First-principles data

r2SCAN with HSE06 band edges gives Al2O3 covered by AuSr (remark: a learned potential made the glass; doubtful) a Schottky barrier height for holes of 5.14 eV.
r2SCAN with HSE06 band edges predicts that Al2O3 covered by AuPt (remark: a learned potential made the glass; doubtful) has a Schottky barrier height for holes of 3.21 eV.
r2SCAN with HSE06 band edges predicts that HfO2 covered by CaMg (remark: a learned potential made the glass; doubtful) has a Schottky barrier height for holes of 4.58 eV.
r2SCAN with HSE06 band edges gives Pt3Ta on amorphous HfO2 (remark: a learned potential made the glass; doubtful) a Schottky barrier height for holes of 3.34 eV.
r2SCAN with HSE06 band edges predicts that Al2O3 covered by Ti3W (remark: a learned potential made the glass; doubtful) has a Schottky barrier height for holes of 4.67 eV.
r2SCAN+rVV10 with HSE06 band edges gives the HfN(100)/monolayer Bi2Te3 contact (remark: this method failed a lab check: a barrier's change between two contacts, against spectra) a Schottky barrier height for holes of 1.72 eV.
r2SCAN with hybrid band edges predicts that the Si0.8Sc0.2O1.38N0.35/4H-SiC interface (remark: a learned potential made the glass) has a valence band offset (barrier for holes from 4H-SiC into Si0.8Sc0.2O1.38N0.35) of 1.91 eV.
r2SCAN with HSE06 band edges predicts that Ca3Pt on amorphous HfSiO4 (remark: a learned potential made the glass; doubtful) has a Schottky barrier height for holes of 5.05 eV.
r2SCAN with HSE06 band edges gives HfSiO4 covered by CoPt (remark: a learned potential made the glass; doubtful) a Schottky barrier height for holes of 3.88 eV.
r2SCAN with HSE06 band edges predicts that Al2O3 covered by AlSi3 (remark: a learned potential made the glass; doubtful) has a Schottky barrier height for holes of 4.56 eV.
r2SCAN with HSE06 band edges gives HfO2 covered by Mg3Ir (remark: a learned potential made the glass; doubtful) a Schottky barrier height for holes of 4.56 eV.
r2SCAN+rVV10 with HSE06 band edges gives monolayer PbI2 on NbC(100) (remark: this method failed a lab check: a barrier's change between two contacts, against spectra) a Schottky barrier height for holes of 3.04 eV.
r2SCAN with HSE06 band edges predicts that HfO2 covered by AlMo (remark: a learned potential made the glass; doubtful) has a Schottky barrier height for holes of 4.18 eV.
r2SCAN with hybrid band edges predicts that amorphous AlYO3 on 4H-SiC (remark: a learned potential made the glass) has a valence band offset (barrier for holes from 4H-SiC into AlYO3) of 2.58 eV.
r2SCAN with HSE06 band edges gives HfO2 covered by Pt3Sb (remark: a learned potential made the glass; doubtful) a Schottky barrier height for holes of 3.08 eV.
r2SCAN with HSE06 band edges gives ZrO2 covered by Pt3La (remark: a learned potential made the glass; doubtful) a Schottky barrier height for holes of 3.68 eV.
r2SCAN with HSE06 band edges predicts that HfSiO4 covered by CaLa (remark: a learned potential made the glass; doubtful) has a Schottky barrier height for holes of 5.13 eV.
r2SCAN with hybrid band edges predicts that the Si0.8Sc0.2O1.16N0.5/4H-SiC interface (remark: a learned potential made the glass) has a valence band offset (barrier for holes from 4H-SiC into Si0.8Sc0.2O1.16N0.5) of 1.04 eV.
r2SCAN with HSE06 band edges predicts that CaLa on amorphous SiO2 (remark: a learned potential made the glass; doubtful) has a Schottky barrier height for holes of 6.12 eV.
r2SCAN+rVV10 with HSE06 band edges gives the W(111)/monolayer Bi2Te3 contact (remark: the sheet didn't stay whole; this method failed a lab check: a barrier's change between two contacts, against spectra) a Schottky barrier height for holes of 1.39 eV.
r2SCAN with HSE06 band edges predicts that MoTa on amorphous HfO2 (remark: a learned potential made the glass; doubtful) has a Schottky barrier height for holes of 4.09 eV.
r2SCAN with HSE06 band edges predicts that ZrO2 covered by Pt3Al (remark: a learned potential made the glass; doubtful) has a Schottky barrier height for holes of 3.16 eV.
r2SCAN with hybrid band edges predicts that amorphous TaYO4 on GaN (remark: a learned potential made the glass) has a valence band offset (barrier for holes from GaN into TaYO4) of 1.15 eV.
r2SCAN with HSE06 band edges predicts that Pt3Re on amorphous Al2O3 (remark: a learned potential made the glass; doubtful) has a Schottky barrier height for holes of 3.11 eV.
r2SCAN with HSE06 band edges gives HfSiO4 covered by CoHf (remark: a learned potential made the glass; doubtful) a Schottky barrier height for holes of 4.93 eV.
r2SCAN with hybrid band edges predicts that the Ba0.6Nd0.4O1.2/4H-SiC interface (remark: a learned potential made the glass; 4f levels left out) has a valence band offset (barrier for holes from 4H-SiC into Ba0.6Nd0.4O1.2) of 1.37 eV.
r2SCAN with hybrid band edges gives the Lu0.6P0.4O1.9/4H-SiC interface (remark: a learned potential made the glass) a valence band offset (barrier for holes from 4H-SiC into Lu0.6P0.4O1.9) of 2.24 eV.
r2SCAN+rVV10 with HSE06 band edges gives the Tl(10-10)/monolayer PbI2 contact (remark: this method failed a lab check: a barrier's change between two contacts, against spectra) a Schottky barrier height for holes of 2.97 eV.
r2SCAN with HSE06 band edges predicts that Al2O3 covered by Ca (remark: a learned potential made the glass; doubtful) has a Schottky barrier height for holes of 5.11 eV.
r2SCAN with hybrid band edges predicts that the Al0.5Zr0.5O1.5N0.17/GaN interface (remark: a learned potential made the glass) has a valence band offset (barrier for holes from GaN into Al0.5Zr0.5O1.5N0.17) of 0.527 eV.
r2SCAN+rVV10 with HSE06 band edges gives monolayer Bi2Te3 on Ti(11-20) (remark: the sheet didn't stay whole; this method failed a lab check: a barrier's change between two contacts, against spectra) a Schottky barrier height for holes of 1.25 eV.
r2SCAN with HSE06 band edges gives In on amorphous HfSiO4 (remark: a learned potential made the glass; doubtful) a Schottky barrier height for holes of 4.54 eV.